mBEEF run on AuAsTe [Pca21], neutral Au-on-As antisite, 24-atom cell finished: calculated energy gap between occupied and unoccupied states = 0.000 eV
r2SCAN run on Hf2N [Pnnm] finished: density of states within about 0.2 eV of the Fermi energy = 0.387 states/eV per atom
r2SCAN run on Co3Ag [P-6m2], (11-20) slab, d_slab = 7.7 Å finished: E_vac − E_F = 4.4 eV
HSE06 run on Co2Pt2Ni3 [P-1] finished: density of states within about 0.4 eV of the Fermi energy = 0.305 states/eV per atom, spin polarisation in the vicinity of the Fermi level = -33.46 %, largest local magnetic moment (spin contribution) = 2.166 μ_B
PBEsol run on LaGa2Si2 [P-3m1] finished: lowest q = 0 optical phonon frequency ν_opt (minus sign if imaginary) = 82.94 cm-1
HISS run on In8GaSn6 [R-3], (0001) surface, 12.7 Å film finished: E_vac − E_F = 4.1 eV
HSE06 run on ordered Sn0.2Ge0.8 [I41/a], (110) slab, 9.8-Å-thick slab passivated with hydrogen (remark: doubtful: it includes the strain energy of another functional's geometry) finished: surface formation energy with respect to the bulk and H2 molecules = 0.439 J m-2
r2SCAN+SOC run on TaNb2Mo2Si10 [Fmmm], point defect V_Mo (q = 0), supercell size: 45 atoms finished: density of states within about 0.4 eV of the Fermi energy = 0.338 states/eV per atom
r2SCAN run on Rb2LiCrI6, (10-10) film, about 14 Å thick (on the ordered crystal's own axes) finished: E_vac − E_VBM = 5.4 eV
PBEsol run on FePO4 [P-1], point defect V_Fe (q = 0), supercell size: 36 atoms (remark: doubtful: the cell isn't fully relaxed) finished: cell spin magnetic moment = 6 μ_B, largest local magnetic moment (spin contribution) = 3.747 μ_B
LDA run on NaPbIrH6 [F-43m], (110) slab, d_slab = 10.4 Å finished: electron affinity χ = 3.1 eV
HSE06 run on Cd7HgS6Te2 [P3m1], As substituting for S (site 1 of 6), 1 in 18 (remark: doubtful: it includes the strain energy of another functional's geometry) finished: substitution energy E_sub = 2.4 eV